- slab model of the orthorhombic Pca21 HfO$_{2}$ (011) surface (free-standing, 8 cation layers), polar direction c, strained +1.5% along both in-plane directions, compensating ions added per 38 Å² cell: 1 OH⁻ on the positive side, 1 H⁺ on the negative side: r²SCAN on r²SCAN+rVV10 geometries (remark: not checked against measurements) surface energy (mean of both faces, relative to the equally strained crystal and free H2O at 0 K) 1.26 J/m², energy relative to the bulk monoclinic (P21/c) phase without strain and free H2O at 0 K 448.9 meV per cation, energy of the equally strained crystal that it was cut from relative to the bulk monoclinic (P21/c) phase without strain 73.6 meV per cation, energy change from the bare film (per pair of charges put on the faces, taking up H2O, negative if favorable) -2.703 eV
- Cd_B defect in a freestanding h-BN monolayer: r²SCAN+rVV10 (remark: depends on the cell's size; a lower bound, as the guest's own compounds aren't counted; not checked against measurements) formation energy when neutral (B-rich, with Cd from hcp Cd) 8.45 eV, formation energy when neutral (N-rich, with Cd from hcp Cd) 5.76 eV
- cubic AlPd(110) (space group P2$_{1}$3), outer planes as cut: Pd/Pd/AlPd/Al at depths of 0.0/0.3/1.0/1.7 Å: rev-vdW-DF2 (remark: not checked against measurements) work function 4.73 eV
- vanadium–gallium neutral-atom pair in isolation, zero of energy at infinitely separated atoms, lowest electronic state obtained: scalar-relativistic Hartree-Fock (remark: not checked against measurements) interaction energy (2 Å apart) 2.101 eV, interaction energy (2.2 Å apart) 0.938 eV
- (101) face of alpha-cristobalite SiO$_{2}$ carrying 4.9 hydroxyls per square nanometre as single silanols, Hf atom (in C3H11HfO6Ti; bonded to 4 O, and to 2 O of the surface) of the adsorbed product of the step Hf-O-H* + Ti(OMe)4 → Hf-O-Ti(OMe)3* + MeOH (earlier: HfCl4 binds at O-H and loses Cl as HCl, then H2O replaces the grafted group's Cl with OH, releasing HCl (three times)), adsorbed at a surface density of 0.61 × 10¹⁴ per cm²: r²SCAN ΔSCF on r²SCAN+rVV10 geometries (remark: not checked against measurements; the product may have lower forms; less sure for a transition metal in a compound) core-level Hf 4f7/2 binding-energy shift (relative to Hf bonded to 4 Cl in gaseous HfCl4) -1.80 eV, initial-state part of the Hf 4f7/2 shift (relative to Hf bonded to 4 Cl in gaseous HfCl4) -1.42 eV, final-state (screening) part of the Hf 4f7/2 shift (relative to Hf bonded to 4 Cl in gaseous HfCl4) -0.38 eV
- diamond cubic silicon (space group Fd$\bar{3}$m), Au$_\text{Si}$–O$_\text{i}$ pair, charge 0, Cs symmetry, local vibrational mode: the 2nd highest of 2, mostly of atoms other than the defect's O: PBEsol at r²SCAN's lattice harmonic wavenumber (64-site cell, one k-point) 573 cm-1
- a-In–Ga–Zn–O with cation ratio In:Ga:Zn = 1:2:1, O atom (neighbours In at 2.05 Å (which has 5 O), In at 2.11 Å (5 O), In at 2.14 Å (4 O); 3.02 Å from the defect) at an O vacancy (charge 0; the missing O was bonded to 1 In and 2 Ga; nearest metals In at 1.6 Å, Ga at 1.7 Å, Ga at 2.9 Å, In at 3.1 Å and Zn at 3.4 Å), 1 eV line broadening, absolute energy scale set by the measured peak of ZnO: LAK with a full core hole on r²SCAN geometries (remark: not checked against measurements; a learned potential made the glass; includes a lasting rearrangement of the glass) peak cross-section of the O K-edge absorption (1st of 4 peaks) 1.08 Mb, peak cross-section of the O K-edge absorption (2nd of 4 peaks) 0.55 Mb, peak cross-section of the O K-edge absorption (3rd of 4 peaks) 0.69 Mb, peak cross-section of the O K-edge absorption (4th of 4 peaks) 0.67 Mb
- the aqueous equilibrium [VOF3(H2O)2] ⇌ [VOF3(OH)(H2O)]⁻ + H⁺: DLPNO-CCSD(T)/CBS//B3LYP-D4 plus ωB97M-V/SMD solvation with no outer waters and a literature proton hydration energy (remark: the same calculation in ωB97M-V/SMD missed its lab check; the method's mean absolute error on like measurements is 4.4 log units) pKa at 25 °C 1.8
- beta-Si3N4 (space group P63/m), Au on Si's site, charge 0, spin 1/2, about C1 symmetry, nucleus: N with 3 Si at 1.78 to 1.81 Å, 3.15 Å from the atom with the most spin: r²SCAN on HSE06 geometries (remark: the ground state is unsure; in a test radical the isotropic part was over 25% off the all-electron value) isotropic ¹⁴N hyperfine coupling a 4.83 MHz, axial ¹⁴N hyperfine coupling b (A∥ = a + 2b) 1.35 MHz
- H$_{3}$PO$_{4}$-induced gallium–oxygen bond cleavage in [Ga(OH)$_{3}$–OSi(OH)$_{3}$]⁻ (a molecular model of gallium silicate) in aqueous medium, microsolvated by 3 extra waters, 1 mol/L etchant, metal binds the entering ligand first: ωB97M-V/SMD//B3LYP-D4 (remark: this method missed its lab check; includes the metal's uptake of water; the metal may hold too few waters; forms with a further bridge, which can be much lower, were left out) Gibbs energy of the reactant complex relative to the separated reactants (25 °C) -20.8 kJ/mol, Gibbs energy of the first transition state relative to the separated reactants (Ga-O forms, 25 °C) 2.6 kJ/mol, Gibbs energy of the first intermediate relative to the separated reactants (with the bond whole and a new group other than water on the metal, 25 °C) -39.1 kJ/mol, Gibbs energy of the second transition state relative to the separated reactants (H transfer, 25 °C) -8.0 kJ/mol, Gibbs energy of the second intermediate relative to the separated reactants (with the bond whole and a new group other than water on the metal, 25 °C) -13.1 kJ/mol, Gibbs energy of the product complex relative to the separated reactants (25 °C) -24.1 kJ/mol
- PH$_{3}$ on the clean Ta-terminated (0001) surface of θ-TaN, adsorbed as the whole molecule, 1.12 per square nanometre: r²SCAN+rVV10 (remark: partly dissociated, with a bond stretched by over 18%; the surface is metastable, as it has a lower form; at best metastable, as a reacted form is lower in r2SCAN+rVV10) deformation energy of the surface 0.11 eV, deformation energy of the adsorbate 1.62 eV, interaction energy of the deformed adsorbate and surface -4.58 eV, nonlocal dispersion term of the adsorption energy -0.27 eV, zero-point energy change on adsorption -0.03 eV, highest harmonic wavenumber of the adsorbate 2403 cm-1
- gas-phase reaction Ga(iBu)Cl2 → GaHCl2 + Me2C=CH2: ωB97M(2)//PBE0-D3(BJ) (remark: not checked against measurements) reaction enthalpy at 298 K 111.8 kJ/mol